Computed values

monoclinic zirconium(IV) oxide, (F_O + Ge_Zr) complex, charge 0, spin 1/2, on the O site with 3 Zr at a mean 2.09 Å, about C1 symmetry, nucleus: Zr with 7 O at 2.06 to 2.28 Å, 3.74 Å from the atom with the most spin | HSE06 hybrid DFT (remark: this charge is never the stable one; the isotropic part is numerically unsure by about 3 MHz; the isotropic part lacks core polarization) | isotropic ⁹¹Zr hyperfine coupling a -3.85 MHz
HfZrO4 (Pc), Ta on Hf's site next to Y on Zr's site, polar orthorhombic phase, Hf and Zr in alternate (001) planes, charge +1, spin 1/2, about C1 symmetry, nucleus: Zr with 7 O at 1.98 to 2.32 Å, 3.1 Å from the atom with the most spin | r²SCAN on HSE06 geometries (remark: a lower, rearranged state exists; the isotropic part is numerically unsure by about 3 MHz; the isotropic part lacks core polarization; in a test radical the isotropic part was over 25% off the all-electron value) | isotropic ⁹¹Zr hyperfine coupling a 2.59 MHz
α-quartz SiO2 (P3221), Zr on Si's site next to Zr on Si's site, charge +1, spin 1/2, about C1 symmetry, nucleus: Zr with 4 O at 1.91 to 2.10 Å, part of the defect, 2.1 Å from the atom with the most spin | DD-PBE0 on HSE06 geometries (remark: the isotropic part is numerically unsure by about 3 MHz; the isotropic part lacks core polarization) | isotropic ⁹¹Zr hyperfine coupling a 17.9 MHz